* Ge1 O8 Sn6 (F-43m): DFT-r2SCAN volume per atom 19.4 A^3/atom